{"formula": "tungsten oxide WO3", "sg": "Pnma, #62", "case": "(100)-oriented surface", "xc": "the study of adsorption in HSE06+D4 (starting from r2SCAN's structures)", "adsorption energy of CO by HSE06+D4 [eV]": -0.55}
{"formula": "CuGaSnS4", "sg": "I-4", "case": "(001) surface, slab: large", "xc": "the study of adsorption in HSE06+D4 (starting from r2SCAN's structures)", "adsorption energy of CO by HSE06+D4 [eV]": -0.69}
{"formula": "CuZn4AlS6", "sg": "C2", "case": "(10-1) surface", "xc": "the study of adsorption in HSE06+D4 (starting from r2SCAN's structures)", "adsorption energy of CO by HSE06+D4 [eV]": -0.81}
{"formula": "(0001) Ag2C2MnO6 surface", "sg": "R-3, #148", "case": "slab: large", "xc": "the study of adsorption in HSE06+D4 (starting from r2SCAN's structures)", "adsorption energy of CO by HSE06+D4 [eV]": -0.63}
{"formula": "AcI3", "sg": "P63/mmc", "case": "(21-30) surface", "xc": "the study of adsorption in HSE06+D4 (starting from r2SCAN+rVV10's structures)", "adsorption energy of CO by HSE06+D4 [eV]": -0.50}
{"formula": "AgScHfSe4", "sg": "Imma", "case": "(101) surface", "xc": "the study of adsorption in HSE06+D4 (starting from r2SCAN's structures)", "adsorption energy of CO by HSE06+D4 [eV]": -0.74}